First-principles data

Hf$_6$ZnBi$_2$ (space group P$\bar{6}$2m) / DFT-HSE06 / elastic constant C33: 152.9 GPa / elastic constant C44: 74.40 GPa / Poisson's ratio (Hill average): 0.267 / longitudinal speed of sound in a polycrystal: 3.899 km/s / transverse speed of sound in a polycrystal: 2.197 km/s / elastic Debye temperature: 259.9 K
NbRu$_4$Al$_3$ (space group P4/mmm) / DFT-r2SCAN / elastic constant C33: 402.0 GPa / elastic constant C44: 109.2 GPa / Poisson's ratio (Hill average): 0.282 / longitudinal speed of sound in a polycrystal: 6.733 km/s / transverse speed of sound in a polycrystal: 3.710 km/s / elastic Debye temperature: 511.9 K
Sc$_4$SeS$_2$ (space group R$\bar{3}$m) / rVV10 / elastic constant C33: 137.4 GPa / elastic constant C44: 45.21 GPa / Poisson's ratio (Hill average): 0.274
Ca$_2$MnS$_3$ (space group P$\bar{3}$m1), with the lattice vectors of Ca$_2$MgS$_3$ / DFT-r2SCAN / elastic constant C33: 119.8 GPa / elastic constant C44: 42.45 GPa / largest spin moment on one atom: 4.381 μB / Poisson's ratio (Hill average): 0.257 / longitudinal speed of sound in a polycrystal: 6.345 km/s / transverse speed of sound in a polycrystal: 3.631 km/s
ordered TiNi$_2$In$_{0.5}$Ga$_{0.5}$ (space group P4/mmm) / DFT-PBEsol / elastic constant C33: 197.6 GPa / elastic constant C44: 57.72 GPa / Poisson's ratio (Hill average): 0.361 / longitudinal speed of sound in a polycrystal: 5.398 km/s / transverse speed of sound in a polycrystal: 2.517 km/s / elastic Debye temperature: 356.6 K
Sc$_4$InSnC$_2$ (space group P$\bar{6}$m2) / DFT-r2SCAN / elastic constant C33: 198.2 GPa / elastic constant C44: 56.73 GPa / Poisson's ratio (Hill average): 0.227 / longitudinal speed of sound in a polycrystal: 6.046 km/s / transverse speed of sound in a polycrystal: 3.596 km/s / elastic Debye temperature: 449.1 K
Ba$_2$Lu$_2$O$_5$ (space group P4/mmm), pressurized to 20 GPa / DFT-r2SCAN / elastic constant C33: 177.1 GPa / elastic constant C44: 41.01 GPa / Poisson's ratio (Hill average): 0.361 / longitudinal speed of sound in a polycrystal: 5.303 km/s / transverse speed of sound in a polycrystal: 2.471 km/s / elastic Debye temperature: 337.1 K
GaAlS2 (space group P-6m2) / HSE06+D3 / elastic constant C33: 21.38 GPa / elastic constant C44: 4.79 GPa / Poisson's ratio (Hill average): 0.240
ordered CuIn$_{0.5}$Ga$_{0.5}$S$_2$ (space group I$\bar{4}$2m) / DFT-PBEsol / elastic constant C33: 105.3 GPa / elastic constant C44: 42.63 GPa / Poisson's ratio (Hill average): 0.331 / longitudinal speed of sound in a polycrystal: 5.131 km/s / transverse speed of sound in a polycrystal: 2.578 km/s / elastic Debye temperature: 320.0 K
MgZrCu (space group P4/nmm) / DFT-PBEsol / elastic constant C33: 104.4 GPa / elastic constant C44: 54.80 GPa / Poisson's ratio (Hill average): 0.255 / longitudinal speed of sound in a polycrystal: 4.865 km/s / transverse speed of sound in a polycrystal: 2.791 km/s / elastic Debye temperature: 350.5 K
Nb$_2$RuAl$_3$ (space group P6$_3$/mmc) / DFT-r2SCAN / elastic constant C33: 291.2 GPa / elastic constant C44: 114.1 GPa / Poisson's ratio (Hill average): 0.265 / longitudinal speed of sound in a polycrystal: 6.880 km/s / transverse speed of sound in a polycrystal: 3.892 km/s / elastic Debye temperature: 517.4 K
TaPt$_6$Sn (space group P4/mmm) / DFT-r2SCAN / elastic constant C33: 318.2 GPa / elastic constant C44: 59.26 GPa / Poisson's ratio (Hill average): 0.360 / longitudinal speed of sound in a polycrystal: 4.187 km/s / transverse speed of sound in a polycrystal: 1.956 km/s / elastic Debye temperature: 260.1 K
RbFeF$_6$ (space group R$\bar{3}$m) / DFT-PBEsol / elastic constant C33: 36.14 GPa / elastic constant C44: 3.72 GPa / largest spin moment on one atom: 2.354 μB / Poisson's ratio (Hill average): 0.317
AuAg$_4$ (space group I4/m) / DFT-PBEsol / elastic constant C33: 156.2 GPa / elastic constant C44: 51.94 GPa / Poisson's ratio (Hill average): 0.373 / longitudinal speed of sound in a polycrystal: 3.771 km/s / transverse speed of sound in a polycrystal: 1.698 km/s / elastic Debye temperature: 223.0 K
ScPd$_6$In$_2$ (space group P$\bar{6}$2m) / DFT-r2SCAN / elastic constant C33: 156.8 GPa / elastic constant C44: 30.31 GPa / Poisson's ratio (Hill average): 0.378 / longitudinal speed of sound in a polycrystal: 4.274 km/s / transverse speed of sound in a polycrystal: 1.893 km/s / elastic Debye temperature: 249.2 K
Cs2MnBr4 (space group I4/mmm) / HISS (remark: not the ground state) / elastic constant C33: 30.59 GPa / elastic constant C44: 4.23 GPa / largest spin moment on one atom: 4.715 μB / Poisson's ratio (Hill average): 0.307 / longitudinal speed of sound in a polycrystal: 2.549 km/s / transverse speed of sound in a polycrystal: 1.346 km/s